Simulation summary

Within binary-encounter-Bethe (BEB) theory on G0W0 levels//ωB97X-D3(BJ), gaseous GeCl3(O2CH) (name: trichloro(formato)germane) (remark: this method missed its lab check) is found to have a σ_max (total electron-impact ionization) of 17.2 Å².

Within binary-encounter-Bethe (BEB) theory on G0W0 levels//ωB97X-D3(BJ), gaseous CF2=C=CF2 (name: tetrafluoroallene) (remark: this method missed its lab check) is found to have a σ_max (total electron-impact ionization) of 9.47 Å².

Within binary-encounter-Bethe (BEB) theory on G0W0 levels//ωB97X-D3(BJ), gaseous CHCl3 (name: trichloromethane) (remark: this method missed its lab check) is found to have a σ_max (total electron-impact ionization) of 12.3 Å².

gaseous InMe3(C2H4) (name: (ethylene)trimethylindium) was studied in binary-encounter-Bethe (BEB) theory on Hartree-Fock orbitals with an ωB97M-V threshold (remark: this method missed its lab check), where its σ_max (total electron-impact ionization) equals 18.8 Å².